DFT results

compound	space group	method	remark	net magnetization [μB/atom]
Cr₂MnO₈Te	Cmmm, orthorhombic	r2SCAN+rVV10	not the ground state	0.75